Relaxed structures from a DFT study of Cl substituting for Ni at the coincidence interface of NiAl(110) with O-terminated α-quartz SiO2(0001)

They can include metastable forms and reference structures, such as a clean host or a free molecule. Learned potentials proposed many of the starting structures, and made any amorphous part.

A periodic cell (Al92ClNi91O96Si40), relaxed in r2SCAN with the first 54 atoms held:
320
Lattice="8.5906 0 0 0 20.2483 0 -0.2055 -1.1179 22.9978" pbc="T T T"
Al 0.323 1.729 0.011
Al 5.979 9.548 0.025
Al 0.394 13.598 -0.001
Ni 4.376 11.595 0.145
Ni 4.623 15.631 0.084
Ni 7.573 15.771 0.084
Al 6.074 5.73 0.183
Ni 1.766 19.882 0.2
Ni 4.412 19.917 0.238
Ni 7.407 20.069 0.189
Ni 7.306 3.6 0.286
Ni 2.131 4.267 0.263
Ni 1.568 7.398 0.301
Ni 7.726 11.599 0.334
Ni 4.506 3.777 0.377
Ni 7.671 7.635 0.387
Ni 3.167 9.546 0.438
Ni 1.755 11.624 0.533
O 2.204 10.683 20.132
Si 1.721 12.199 20.113
Si 6.151 -0.818 20.418
Si 1.805 7.101 20.401
Si 5.924 9.851 20.381
Si 6.051 14.707 20.443
Si 1.688 17.089 20.406
Si 5.831 4.633 20.533
Si 1.35 2.234 20.606
O 5.475 0.411 21.19
O 1.165 8.38 21.202
O 6.087 8.532 21.294
O 2.344 15.921 21.348
O 1.01 3.581 21.419
O 5.422 11.062 21.354
O 6.557 13.489 21.383
O 5.229 15.69 21.448
O 6.41 18.176 21.432
O 2.326 6.003 21.451
Al 2.36 9.73 21.535
O 0.728 17.831 21.503
O 6.87 3.853 21.569
O 1.46 12.817 21.64
O 1.416 0.973 21.668
O 4.889 5.296 21.715
Al -0.101 4.444 22.546
Al 3.287 5 22.596
Al 5.874 12.322 22.563
Al 5.809 16.915 22.613
Al 5.644 0.659 22.918
Al 0.334 8.46 22.94
Al 3.006 16.685 22.894
Al 0.069 16.781 22.876
Al 2.833 0.674 22.972
Al 2.891 12.56 22.989
Ni 1.487 14.754 22.977
Ni 4.694 13.744 1.825
Ni 4.656 17.802 1.837
Ni 7.373 17.823 1.771
Ni 7.418 13.747 1.915
Al 3.169 15.757 1.936
Ni 1.732 17.781 1.897
Ni 1.721 1.575 2.048
Ni 7.418 1.661 1.992
Al 0.359 3.67 2.023
Al 0.32 15.749 1.963
Al 6.053 15.774 1.971
Al 0.269 19.836 2.036
Al 5.999 19.877 2.05
Ni 4.559 1.621 2.058
Ni 4.489 5.685 2.061
Ni 7.553 5.666 2.065
Al 3.189 7.749 2.057
Al 6 7.662 2.075
Ni 7.475 9.675 2.051
Al 6.041 11.724 2.062
Ni 1.748 13.72 2.092
Al 3.117 19.827 2.115
Al 3.114 3.611 2.244
Al 5.998 3.678 2.196
Ni 1.756 5.714 2.181
Ni 4.716 9.725 2.182
Al 3.262 11.708 2.248
Al 0.368 7.718 2.265
Ni 1.682 9.739 2.31
Al 0.275 11.737 2.317
Ni 1.735 15.777 3.937
Al 0.266 17.795 3.91
Al 3.167 17.797 3.937
Al 6.019 13.782 4.037
Ni 4.608 15.805 3.971
Ni 7.447 15.786 3.991
Al 6.032 17.817 3.953
Ni 4.591 19.827 4.04
Ni 7.457 19.843 4.039
Al 0.279 1.624 4.061
Al 3.133 1.61 4.112
Al 6.026 1.627 4.082
Ni 7.491 3.649 4.099
Al 0.306 5.679 4.141
Al 6.027 5.664 4.1
Ni 4.603 7.676 4.068
Ni 7.427 7.676 4.098
Al 0.281 13.778 4.108
Al 3.198 13.776 4.071
Ni 1.678 19.829 4.067
Ni 4.581 3.644 4.156
Ni 1.676 3.653 4.157
Al 3.154 5.68 4.158
Ni 1.785 7.726 4.173
Al 0.267 9.734 4.209
Al 3.208 9.728 4.189
Al 6.054 9.718 4.152
Ni 4.655 11.746 4.209
Ni 1.759 11.751 4.239
Ni 7.402 11.778 4.217
Ni 1.696 17.824 5.912
Al 0.322 15.787 6.025
Al 3.128 15.806 6.002
Al 6.012 15.809 6.035
Ni 7.493 17.803 5.972
Ni 4.562 17.854 5.974
Al 6.036 19.863 6.03
Ni 1.673 1.636 6.132
Ni 7.481 1.639 6.123
Ni 4.592 1.663 6.101
Al 3.111 3.665 6.146
Ni 4.6 5.655 6.145
Ni 7.477 5.697 6.143
Al 0.288 7.726 6.149
Al 3.193 7.71 6.141
Al 6.015 7.698 6.121
Ni 4.586 13.805 6.122
Al 0.283 19.855 6.085
Al 3.125 19.872 6.054
Al 0.298 3.681 6.186
Al 6.059 3.659 6.151
Ni 1.703 5.723 6.176
Ni 4.622 9.737 6.208
Ni 7.432 9.744 6.17
Ni 1.736 9.755 6.199
Al 0.263 11.771 6.236
Al 3.199 11.768 6.206
Ni 1.738 13.755 6.161
Ni 7.433 13.801 6.165
Al 6.021 11.797 6.258
Al 6.029 17.82 7.902
Al 3.074 17.869 7.936
Ni 4.586 -0.383 7.989
Ni 7.571 15.823 8.043
Ni 4.45 15.869 8.013
Al 0.351 17.858 7.998
Ni 7.452 -0.378 8.085
Al 3.131 1.641 8.06
Al 6.038 1.612 8.081
Ni 4.528 3.668 8.114
Al 3.147 5.696 8.131
Al 6.068 5.681 8.102
Ni 1.777 7.732 8.106
Ni 4.593 7.712 8.144
Ni 7.412 7.73 8.118
Ni 1.724 15.814 8.108
Ni 1.688 -0.356 8.193
Al 0.282 1.645 8.176
Ni 7.542 3.68 8.224
Al 0.271 5.75 8.223
Al 0.259 9.736 8.17
Al 3.187 9.732 8.174
Al 6.034 9.781 8.162
Ni 1.775 11.741 8.198
Al 0.34 13.791 8.183
Al 3.144 13.815 8.196
Al 5.892 13.916 8.203
Ni 1.712 3.69 8.272
Ni 4.558 11.81 8.312
Ni 7.362 11.876 8.385
Ni 4.573 17.872 9.703
Ni 7.4 17.937 9.764
Ni 4.575 1.693 9.917
Ni 7.342 13.913 9.917
Ni 6.014 15.964 9.855
Ni 1.794 1.661 10.015
Ni 7.382 1.717 10.044
Al 5.972 3.669 10.042
Ni 1.768 5.695 10.019
Ni 4.643 5.742 9.957
Ni 0.311 7.664 10.046
Ni 1.706 9.71 9.988
Ni 4.661 9.69 10.035
Ni 1.802 17.846 10.031
Al 3.29 -0.359 10.142
Ni 7.386 5.642 10.142
Ni 7.398 9.591 10.056
Ni 5.925 -0.407 10.158
Al 6.04 7.685 10.224
Al 0.214 16.024 10.231
Al 0.102 -0.321 10.33
Al 0.189 11.637 10.276
Al 3.13 7.715 10.418
Al 3.245 11.631 10.403
Al 3.234 3.723 10.482
Al 0.38 3.642 10.606
Al 6.011 11.762 10.642
Al 3.526 16.333 11.17
Cl 1.57 12.966 11.38
O 4.533 12.43 11.662
Al 6.021 17.788 11.678
O 7.592 11.387 11.757
O 0.041 15.412 11.885
Al 5.607 1.094 11.96
O 3.425 14.833 12.058
Al 0.936 8.073 12.196
Al 1.371 18.456 12.24
O 0.227 -0.403 12.273
O 3.644 4.144 12.26
O 0.64 4.214 12.313
Al 5.252 5.404 12.286
O 7.061 5.612 12.296
O 2.762 7.987 12.293
O 4.435 17.313 12.507
O 7.107 1.536 12.735
Si 4.054 13.562 12.814
O 7.066 17.314 12.988
O 4.458 1.708 13.11
O 0.477 9.486 13.062
O 2.696 19.243 13.052
Si 8.342 5.214 13.181
O 4.963 6.846 13.172
Si 8.161 10.785 13.212
Si 8.158 16.179 13.202
Si 8.257 0.668 13.402
Si 4.023 3.164 13.507
Si 3.821 7.858 13.543
O 5.361 14.119 13.598
Si 3.919 18.398 13.607
O 0.619 6.635 13.691
O 0.934 17.183 13.658
O 5.304 4.173 13.941
O 0.442 11.967 13.911
O 3.067 12.755 13.877
O 5.208 19.339 13.868
O 0.823 1.645 13.951
O 4.44 9.292 13.978
O 6.836 10.421 14.037
O 7.702 15.133 14.356
O 7.643 -0.199 14.646
O 7.794 4.619 14.602
O 2.947 3.077 14.7
O 2.972 7.24 14.775
Si 1.813 12.175 14.766
Si 5.712 9.682 14.902
Si 6.263 14.547 14.866
O 3.353 17.546 14.872
Si 1.772 17.299 15.125
Si 6.167 -0.612 15.154
Si 1.751 2.091 15.186
Si 6.318 4.413 15.225
Si 1.446 6.959 15.16
O 2.076 10.744 15.499
O 6.277 8.338 15.616
O 6.442 13.201 15.727
O 5.575 15.695 15.788
O 1.515 15.885 15.774
O 2.269 0.731 15.876
O 0.914 8.316 15.858
O 1.515 13.251 15.931
O 5.472 0.595 15.958
O 5.83 5.724 16.013
O 5.276 10.759 16.012
O 6.19 18.301 16.023
O 1.192 18.524 15.976
O 6.233 3.115 16.148
O 1.415 5.662 16.104
O 0.978 2.99 16.292
Si 1.538 9.656 16.581
Si 6.051 7.172 16.708
Si 5.745 12.129 16.717
Si 1.741 -0.453 16.834
Si 1.532 14.617 16.762
Si 5.811 16.94 16.799
Si 5.695 1.827 16.962
Si 1.246 4.373 17.081
O 4.384 12.697 17.361
O 2.811 9.232 17.472
O 0.352 10.266 17.5
O 7.387 7.061 17.622
O 4.76 7.484 17.614
O 2.876 14.777 17.644
O 0.501 0.063 17.71
O 4.279 2.191 17.654
O 0.192 14.673 17.663
O 7.112 16.694 17.718
O 4.46 17.138 17.675
O 3.016 19.352 17.7
O 6.841 11.853 17.843
O -0.103 4.641 17.944
O 6.797 1.409 18.042
O 2.587 4.214 18.009
Si 3.839 13.757 18.439
Si 3.87 8.537 18.461
Si 8.052 11.1 18.568
Si 8.167 15.854 18.579
Si 3.893 18.348 18.603
Si 3.608 3.171 18.745
Si 7.958 5.986 18.682
Si 8.067 0.734 18.753
O 0.835 16.731 19.084
O 4.832 9.61 19.188
O 5.122 14.418 19.154
O 5.21 19.069 19.157
O 0.358 12.266 19.261
O 0.661 6.574 19.417
O 0.2 1.944 19.53
O 4.848 3.893 19.505
O 3.07 7.692 19.59
O 2.921 13.103 19.57
O 6.755 5.645 19.701
O 7.375 10.153 19.69
O 7.595 -0.403 19.789
O 2.772 2.331 19.841
O 2.965 17.914 19.847
O 7.431 15.338 19.903

A slab (Al92ClNi91O96Si40, net moment 2.2 μB), relaxed in r2SCAN with the first 54 atoms held:
320
Lattice="8.5906 0 0 0 20.2483 0 0 0 36.5" pbc="T T F"
Si 1.721 12.199 15.049
O 2.204 10.683 15.067
Si 1.805 7.101 15.336
Si 5.924 9.851 15.316
Si 1.688 17.089 15.341
Si 6.051 14.707 15.378
Si 6.151 19.43 15.353
Si 1.35 2.234 15.541
Si 5.831 4.633 15.468
O 5.475 0.411 16.125
O 1.165 8.38 16.137
O 6.087 8.532 16.229
O 5.422 11.062 16.289
O 6.557 13.489 16.318
O 2.344 15.921 16.283
O 1.01 3.581 16.354
O 2.326 6.003 16.386
O 5.229 15.69 16.383
O 0.728 17.831 16.438
O 6.41 18.176 16.367
O 6.87 3.853 16.504
Al 2.36 9.73 16.47
O 1.416 0.973 16.603
O 4.889 5.296 16.65
O 1.46 12.817 16.575
Al 8.49 4.444 17.481
Al 3.287 5 17.531
Al 5.874 12.322 17.498
Al 5.809 16.915 17.548
Al 3.006 16.685 17.829
Al 0.069 16.781 17.811
Al 0.117 0.612 17.944
Al 2.833 0.674 17.907
Al 5.644 0.659 17.853
Al 0.334 8.46 17.875
Al 0.188 12.48 17.932
Al 2.891 12.56 17.924
Ni 1.487 14.754 17.912
Al 5.774 8.43 17.958
Ni 4.417 14.513 18.017
Ni 7.367 14.653 18.017
Al 5.869 4.613 18.116
Ni 4.17 10.477 18.078
Ni 1.561 18.764 18.133
Ni 7.201 18.951 18.122
Ni 7.101 2.482 18.219
Ni 1.925 3.15 18.195
Ni 1.363 6.28 18.234
Ni 4.206 18.799 18.171
Ni 4.3 2.659 18.31
Ni 7.466 6.517 18.319
Ni 7.521 10.481 18.267
Ni 2.962 8.428 18.371
Ni 1.549 10.507 18.466
O 3.618 18.616 6.503
O 4.514 12.818 6.593
O 8.093 16.006 6.605
O 0.291 10.149 6.721
O 0.011 0.392 6.844
O 4.611 2.855 6.845
O 8.558 5.292 6.85
O 4.348 7.269 6.87
O 5.251 11.876 7.676
O 0.923 4.362 7.766
O 5.013 16.924 7.788
O 0.914 19.723 7.818
O 5.272 1.83 7.905
O 0.966 9.304 7.919
Si 7.526 16.323 8.049
Si 3.849 18.122 8.016
O 5.218 6.63 8.069
Si 4.05 12.869 8.143
Si 8.335 10.337 8.233
O 6.292 17.476 8.171
Si 8.289 0.368 8.43
Si 4.066 2.82 8.365
Si 8.297 5.2 8.441
Si 3.971 7.627 8.402
O 2.628 12.287 8.579
O 6.916 9.771 8.678
O 6.962 14.954 8.742
O 2.581 17.402 8.701
O 2.621 2.279 8.757
O 7.057 4.423 9.072
O 2.669 7.04 9.106
O 4.365 9.041 9.065
O 0.115 11.644 9.106
O 4.424 14.099 9.107
O 8.553 17.044 9.089
O 4.404 19.229 9.069
O 7.016 19.919 9.058
O 0.129 1.599 9.385
O 4.448 3.979 9.424
O 0.093 6.423 9.422
Si 5.734 9.573 9.749
Si 1.529 12.128 9.747
Si 5.808 14.617 9.795
Si 1.382 17.335 9.764
Si 5.695 19.638 9.929
Si 1.565 2.074 9.953
Si 5.846 4.386 10.13
Si 1.427 6.998 10.13
O 5.403 10.953 10.513
O 1.348 13.519 10.524
O 1.286 18.726 10.611
O 5.353 0.791 10.682
O 1.102 8.477 10.688
O 5.471 15.912 10.691
O 1.328 3.46 10.763
O 5.669 5.838 10.816
O 6.234 8.461 10.814
O 2.006 10.987 10.791
O 6.309 13.431 10.779
O 1.711 16.15 10.817
O 2.147 0.959 10.963
O 6 18.514 11.057
O 6.157 3.274 11.268
O 1.823 5.999 11.357
Si 1.655 9.667 11.636
Si 5.829 12.111 11.555
Si 1.588 14.737 11.552
Si 6.063 7.13 11.69
Si 5.788 17.073 11.746
Si 1.777 19.813 11.689
Si 5.725 1.823 11.849
Si 1.516 4.524 11.954
O 3.014 9.156 12.33
O 2.977 14.538 12.372
O 7.461 6.892 12.469
O 7.064 11.631 12.461
O 4.531 12.423 12.475
O 0.285 14.745 12.535
O 3.07 19.313 12.511
O 7.151 16.767 12.577
O 4.382 2.006 12.743
O 0.518 10.003 12.729
O 4.489 17.105 12.731
O 0.582 20.116 12.731
O 6.929 1.28 12.767
O 0.125 4.592 12.815
O 4.872 7.338 12.763
O 2.749 4.113 12.926
Si 3.886 13.626 13.338
Si 3.948 8.472 13.431
Si 8.174 15.881 13.444
Si 8.122 11.023 13.493
Si 3.877 18.368 13.533
Si 8.121 0.66 13.641
Si 8.047 5.868 13.562
Si 3.683 3.058 13.72
O 0.822 16.733 14.042
O 4.851 9.607 14.132
O 5.102 14.36 14.114
O 5.176 19.108 14.118
O 0.359 12.251 14.18
O 0.23 1.9 14.435
O 0.664 6.548 14.374
O 4.874 3.826 14.5
O 2.901 13.115 14.499
O 6.825 5.526 14.576
O 3.068 7.731 14.569
O 7.354 10.218 14.66
O 7.588 19.859 14.744
O 2.796 2.309 14.84
O 7.402 15.331 14.755
O 2.925 17.974 14.787
Ni 7.176 16.69 19.718
Ni 4.482 12.616 19.765
Ni 7.215 12.613 19.832
Ni 1.525 16.656 19.849
Ni 4.455 16.678 19.777
Ni 7.22 0.534 19.924
Al 0.121 14.622 19.904
Al 2.964 14.637 19.872
Al 5.852 14.645 19.899
Ni 1.517 0.44 19.988
Ni 4.361 0.493 19.992
Al 0.158 2.541 19.963
Ni 7.338 4.529 20.028
Ni 4.302 4.555 20.023
Al 5.816 6.528 20.045
Al 2.989 6.612 20.009
Ni 7.274 8.548 19.994
Al 5.835 10.588 19.977
Ni 1.552 12.592 20.019
Al 0.061 18.7 19.985
Al 5.801 18.743 19.992
Al 5.795 2.546 20.133
Ni 1.557 4.579 20.138
Ni 4.519 8.577 20.122
Al 2.921 18.691 20.057
Al 2.915 2.481 20.177
Al 0.157 6.57 20.22
Ni 1.478 8.594 20.243
Al 0.077 10.595 20.237
Al 3.064 10.558 20.165
Ni 1.547 14.633 21.89
Ni 7.239 14.645 21.921
Ni 4.419 14.661 21.891
Al 0.065 16.654 21.898
Al 2.979 16.655 21.903
Al 5.835 16.676 21.91
Al 0.076 0.474 21.999
Al 2.948 0.46 22.047
Al 5.824 0.479 22.022
Ni 7.284 2.504 22.035
Al 0.079 12.639 22.013
Al 3.022 12.636 21.992
Al 5.817 12.637 21.954
Ni 1.487 18.674 22.01
Ni 4.405 18.684 21.999
Ni 7.245 18.698 22.011
Ni 1.487 2.492 22.091
Ni 4.384 2.503 22.098
Al 0.111 4.528 22.119
Al 2.959 4.532 22.127
Al 5.829 4.523 22.076
Ni 4.403 6.536 22.054
Ni 7.24 6.525 22.107
Ni 1.586 6.563 22.144
Al 3.003 8.568 22.129
Al 5.86 8.559 22.098
Ni 1.582 10.613 22.123
Ni 4.455 10.596 22.108
Ni 7.193 10.625 22.096
Al 0.078 8.574 22.154
Al 0.103 14.641 23.946
Al 2.974 14.647 23.944
Ni 1.536 16.661 23.904
Ni 1.508 0.476 24.034
Ni 7.256 0.477 24.047
Ni 1.567 12.607 24.026
Ni 7.212 12.627 24.045
Al 5.817 14.658 23.96
Ni 4.406 16.688 23.973
Ni 7.233 16.67 23.998
Al 0.093 18.694 24.019
Al 2.948 18.698 24.004
Al 5.822 18.698 24.03
Ni 4.399 0.481 24.053
Al 0.097 2.51 24.109
Al 2.943 2.502 24.107
Al 5.84 2.494 24.094
Ni 4.402 4.51 24.139
Al 5.824 6.539 24.128
Ni 4.419 8.559 24.141
Ni 7.249 8.569 24.133
Al 0.092 10.609 24.071
Al 2.995 10.6 24.099
Al 5.833 10.604 24.12
Ni 4.423 12.62 24.095
Ni 1.534 4.543 24.165
Ni 7.262 4.536 24.154
Al 2.978 6.546 24.16
Al 0.114 6.553 24.153
Ni 1.549 8.582 24.152
Ni 7.285 14.675 25.945
Al 0.177 16.66 25.924
Al 0.094 12.636 25.988
Ni 1.547 14.623 25.968
Ni 4.352 14.686 25.956
Al 2.913 16.675 25.959
Ni 4.33 18.693 26.003
Ni 7.298 18.661 26.025
Al 5.831 0.411 26.095
Al 0.107 0.484 26.055
Al 2.948 0.484 26.05
Ni 1.535 2.519 26.149
Ni 4.399 2.485 26.109
Ni 7.255 2.491 26.11
Al 0.096 8.595 26.124
Al 2.979 8.59 26.139
Al 5.838 8.582 26.146
Ni 1.527 10.623 26.064
Ni 4.414 10.606 26.099
Ni 7.261 10.628 26.086
Al 3.003 12.623 26.112
Al 5.786 16.666 26.089
Ni 1.533 18.718 26.05
Al 0.116 4.529 26.181
Al 2.96 4.53 26.176
Al 5.827 4.52 26.153
Ni 7.255 6.54 26.159
Ni 1.537 6.559 26.246
Ni 4.412 6.551 26.159
Al 5.779 12.712 26.211
Ni 1.478 12.634 27.918
Ni 7.36 12.601 27.94
Ni 4.185 16.585 27.944
Ni 7.46 16.66 27.853
Ni 1.554 0.466 27.987
Ni 4.36 0.454 28.017
Ni 7.288 0.488 28.019
Ni 1.52 8.62 28.01
Ni 5.875 14.757 27.955
Ni 1.492 16.676 28.027
Ni 5.788 18.533 27.954
Ni 1.543 4.488 28.143
Ni 4.413 4.535 28.115
Ni 7.248 4.528 28.116
Ni 7.298 8.61 28.052
Ni 4.39 8.694 28.069
Al 0.071 14.59 28.056
Al 2.979 14.573 28.076
Al 0.072 18.767 28.098
Al 5.824 2.44 28.155
Al 0.092 2.473 28.229
Al 2.986 2.467 28.232
Al 5.82 6.664 28.23
Al 0.119 10.624 28.227
Al 5.874 10.635 28.154
Al 2.934 10.666 28.151
Al 3.019 18.679 28.16
Al 0.074 6.591 28.297
Al 3.017 6.63 28.29
Al 5.864 16.736 29.57
Al 5.851 19.97 29.703
Al 0.001 16.677 29.946
Al 5.836 4.526 29.974
Cl 1.571 5.869 30.142

A slab (Al92Ni92O96Si40, net moment 2.9 μB), relaxed in r2SCAN with the first 54 atoms held:
320
Lattice="8.5906 0 0 0 20.2483 0 0 0 36.5" pbc="T T F"
Si 1.721 12.199 15.049
O 2.204 10.683 15.067
Si 1.805 7.101 15.336
Si 5.924 9.851 15.316
Si 1.688 17.089 15.341
Si 6.051 14.707 15.378
Si 6.151 19.43 15.353
Si 1.35 2.234 15.541
Si 5.831 4.633 15.468
O 5.475 0.411 16.125
O 1.165 8.38 16.137
O 6.087 8.532 16.229
O 5.422 11.062 16.289
O 6.557 13.489 16.318
O 2.344 15.921 16.283
O 1.01 3.581 16.354
O 2.326 6.003 16.386
O 5.229 15.69 16.383
O 0.728 17.831 16.438
O 6.41 18.176 16.367
O 6.87 3.853 16.504
Al 2.36 9.73 16.47
O 1.416 0.973 16.603
O 4.889 5.296 16.65
O 1.46 12.817 16.575
Al 8.49 4.444 17.481
Al 3.287 5 17.531
Al 5.874 12.322 17.498
Al 5.809 16.915 17.548
Al 3.006 16.685 17.829
Al 0.069 16.781 17.811
Al 0.117 0.612 17.944
Al 2.833 0.674 17.907
Al 5.644 0.659 17.853
Al 0.334 8.46 17.875
Al 0.188 12.48 17.932
Al 2.891 12.56 17.924
Ni 1.487 14.754 17.912
Al 5.774 8.43 17.958
Ni 4.417 14.513 18.017
Ni 7.367 14.653 18.017
Al 5.869 4.613 18.116
Ni 4.17 10.477 18.078
Ni 1.561 18.764 18.133
Ni 7.201 18.951 18.122
Ni 7.101 2.482 18.219
Ni 1.925 3.15 18.195
Ni 1.363 6.28 18.234
Ni 4.206 18.799 18.171
Ni 4.3 2.659 18.31
Ni 7.466 6.517 18.319
Ni 7.521 10.481 18.267
Ni 2.962 8.428 18.371
Ni 1.549 10.507 18.466
O 3.615 18.621 6.503
O 4.516 12.815 6.595
O 8.079 16.018 6.595
O 0.291 10.148 6.72
O 0.002 0.393 6.84
O 4.616 2.854 6.846
O 8.555 5.292 6.848
O 4.348 7.272 6.869
O 5.253 11.874 7.679
O 0.921 4.362 7.763
O 5.013 16.93 7.782
O 0.908 19.725 7.811
O 5.275 1.831 7.908
O 0.967 9.302 7.917
Si 7.524 16.326 8.045
Si 3.847 18.126 8.015
O 5.218 6.631 8.066
Si 4.052 12.868 8.144
Si 8.337 10.335 8.232
O 6.29 17.479 8.172
Si 8.286 0.37 8.428
Si 4.068 2.82 8.366
Si 8.296 5.201 8.439
Si 3.972 7.627 8.401
O 2.63 12.287 8.58
O 6.918 9.769 8.678
O 6.962 14.956 8.739
O 2.581 17.403 8.7
O 2.623 2.279 8.757
O 7.057 4.423 9.073
O 2.67 7.04 9.105
O 4.366 9.04 9.066
O 0.117 11.642 9.105
O 4.426 14.098 9.108
O 8.553 17.043 9.086
O 4.403 19.231 9.069
O 7.016 19.921 9.06
O 0.13 1.601 9.382
O 4.448 3.981 9.425
O 0.093 6.423 9.42
Si 5.736 9.574 9.749
Si 1.53 12.127 9.748
Si 5.81 14.618 9.794
Si 1.381 17.334 9.762
Si 5.694 19.64 9.929
Si 1.566 2.073 9.952
Si 5.846 4.388 10.131
Si 1.427 6.998 10.129
O 5.405 10.955 10.51
O 1.348 13.516 10.526
O 1.284 18.724 10.611
O 5.351 0.794 10.683
O 1.102 8.476 10.688
O 5.473 15.913 10.689
O 1.329 3.459 10.763
O 5.669 5.84 10.815
O 6.234 8.463 10.816
O 2.009 10.985 10.79
O 6.312 13.433 10.778
O 1.712 16.148 10.813
O 2.147 0.956 10.96
O 5.997 18.516 11.057
O 6.157 3.276 11.269
O 1.823 5.998 11.355
Si 1.655 9.665 11.636
Si 5.831 12.113 11.553
Si 1.588 14.736 11.551
Si 6.063 7.13 11.691
Si 5.788 17.074 11.746
Si 1.776 19.812 11.688
Si 5.725 1.825 11.85
Si 1.516 4.523 11.953
O 3.014 9.154 12.33
O 2.977 14.539 12.372
O 7.462 6.892 12.469
O 7.064 11.631 12.46
O 4.532 12.425 12.472
O 0.285 14.747 12.534
O 3.069 19.313 12.511
O 7.151 16.768 12.576
O 4.381 2.006 12.743
O 0.518 10.003 12.728
O 4.488 17.105 12.73
O 0.581 20.117 12.73
O 6.929 1.281 12.767
O 0.125 4.592 12.814
O 4.873 7.338 12.764
O 2.749 4.114 12.926
Si 3.886 13.627 13.337
Si 3.949 8.472 13.431
Si 8.174 15.882 13.443
Si 8.122 11.023 13.493
Si 3.876 18.368 13.532
Si 8.121 0.661 13.641
Si 8.048 5.868 13.561
Si 3.682 3.058 13.72
O 0.822 16.733 14.042
O 4.851 9.608 14.132
O 5.101 14.36 14.114
O 5.176 19.108 14.118
O 0.358 12.251 14.181
O 0.23 1.9 14.435
O 0.665 6.548 14.373
O 4.874 3.826 14.499
O 2.901 13.114 14.498
O 6.826 5.526 14.576
O 3.069 7.731 14.57
O 7.354 10.218 14.659
O 7.587 19.859 14.744
O 2.796 2.309 14.84
O 7.401 15.331 14.754
O 2.925 17.974 14.786
Ni 7.177 16.692 19.72
Ni 4.483 12.617 19.764
Ni 7.214 12.613 19.831
Ni 1.525 16.65 19.849
Ni 4.454 16.68 19.779
Ni 7.222 0.533 19.928
Al 0.119 14.621 19.904
Al 2.966 14.636 19.872
Al 5.852 14.646 19.9
Ni 1.517 0.436 19.988
Ni 4.36 0.492 19.996
Al 0.158 2.54 19.965
Ni 7.338 4.529 20.024
Ni 4.301 4.555 20.017
Al 5.813 6.529 20.039
Al 2.989 6.612 20.004
Ni 7.273 8.548 19.996
Al 5.835 10.588 19.98
Ni 1.553 12.593 20.019
Al 0.062 18.7 19.986
Al 5.801 18.744 19.992
Al 5.795 2.544 20.132
Ni 1.556 4.578 20.137
Ni 4.519 8.579 20.124
Al 2.92 18.69 20.058
Al 2.913 2.479 20.178
Al 0.157 6.571 20.216
Ni 1.479 8.595 20.245
Al 0.077 10.596 20.238
Al 3.064 10.559 20.166
Ni 1.547 14.634 21.888
Ni 7.239 14.644 21.924
Ni 4.418 14.66 21.894
Al 0.066 16.654 21.899
Al 2.978 16.656 21.904
Al 5.835 16.674 21.911
Al 0.079 0.476 22.007
Al 5.824 0.477 22.023
Ni 7.281 2.501 22.035
Ni 4.405 6.539 22.044
Al 0.078 12.639 22.013
Al 3.023 12.635 21.992
Al 5.818 12.636 21.956
Ni 1.487 18.676 22.012
Ni 4.404 18.682 21.999
Ni 7.246 18.695 22.011
Al 2.943 0.462 22.053
Ni 1.487 2.501 22.095
Ni 4.387 2.499 22.096
Al 0.105 4.529 22.113
Al 2.964 4.532 22.121
Al 5.827 4.523 22.069
Ni 7.234 6.529 22.095
Ni 1.587 6.563 22.135
Al 3.003 8.57 22.13
Al 5.858 8.561 22.105
Ni 1.581 10.612 22.129
Ni 4.453 10.595 22.114
Ni 7.195 10.624 22.101
Al 0.078 8.575 22.154
Al 0.104 14.642 23.946
Al 2.974 14.648 23.945
Ni 1.536 16.663 23.904
Ni 1.568 12.615 24.019
Ni 7.215 12.626 24.045
Al 5.817 14.657 23.963
Ni 4.404 16.688 23.973
Ni 7.235 16.67 23.999
Al 0.095 18.698 24.022
Al 2.946 18.702 24.007
Al 5.822 18.695 24.031
Ni 1.509 0.499 24.058
Ni 4.405 0.478 24.056
Ni 7.249 0.474 24.052
Al 0.085 2.513 24.106
Al 2.954 2.505 24.104
Al 5.838 2.492 24.101
Ni 1.533 4.544 24.144
Ni 4.414 4.508 24.13
Ni 7.247 4.533 24.144
Al 2.989 6.545 24.138
Al 5.824 6.542 24.126
Al 0.102 6.551 24.13
Ni 4.409 8.563 24.147
Ni 7.26 8.574 24.139
Al 0.096 10.608 24.08
Al 2.989 10.598 24.108
Al 5.833 10.604 24.124
Ni 4.419 12.619 24.096
Ni 1.547 8.579 24.159
Ni 7.289 14.672 25.947
Al 0.178 16.66 25.925
Al 0.099 12.631 25.988
Ni 1.547 14.62 25.967
Ni 4.35 14.682 25.958
Al 2.912 16.674 25.96
Ni 4.332 18.69 26.006
Ni 7.295 18.659 26.026
Al 5.829 0.408 26.105
Al 0.102 0.48 26.06
Al 2.953 0.481 26.055
Ni 1.534 2.515 26.128
Ni 4.405 2.484 26.127
Ni 7.247 2.49 26.125
Ni 1.536 6.544 26.146
Al 5.838 8.581 26.132
Ni 1.526 10.609 26.086
Ni 4.409 10.604 26.099
Ni 7.266 10.625 26.089
Al 3 12.618 26.116
Al 5.785 16.661 26.089
Ni 1.534 18.718 26.058
Al 0.098 4.518 26.156
Al 2.975 4.521 26.152
Al 5.825 4.524 26.174
Ni 7.269 6.54 26.155
Ni 4.398 6.552 26.155
Al 0.111 8.585 26.156
Al 2.964 8.581 26.167
Al 5.78 12.711 26.207
Ni 1.477 12.624 27.923
Ni 7.363 12.6 27.939
Ni 4.186 16.578 27.945
Ni 7.459 16.654 27.853
Ni 1.554 0.451 27.988
Ni 4.354 0.452 28.026
Ni 7.292 0.487 28.026
Ni 7.26 8.627 28.046
Ni 5.876 14.749 27.955
Ni 1.491 16.675 28.031
Ni 5.788 18.528 27.961
Ni 1.542 4.442 28.081
Ni 1.52 8.58 28.109
Ni 4.425 8.71 28.062
Al 0.075 14.588 28.059
Al 2.977 14.568 28.078
Al 0.067 18.76 28.101
Al 5.822 2.441 28.175
Al 0.109 2.466 28.229
Al 2.968 2.462 28.235
Ni 4.397 4.52 28.157
Ni 7.253 4.514 28.155
Al 0.044 6.59 28.243
Al 3.04 6.624 28.237
Al 5.823 6.656 28.206
Al 0.118 10.614 28.232
Al 2.931 10.652 28.157
Al 5.872 10.657 28.152
Al 3.022 18.671 28.164
Al 5.864 16.722 29.571
Al 5.852 19.969 29.705
Ni 1.556 5.917 29.816
Al 5.827 4.548 30.017
Al 8.586 16.672 29.951
